Computed values

the reactant complex of the gas-phase ligand exchange SiH(CH3)2(N(CH3)2) + BH3 → SiH2(CH3)(N(CH3)2) + BH2CH3 (multiplicity: singlet) was studied in PBE0-D3(BJ)//ωB97X-D3(BJ) (remark: not checked against measurements), where its enthalpy relative to the separated reactants at 298 K equals -147.3 kJ/mol.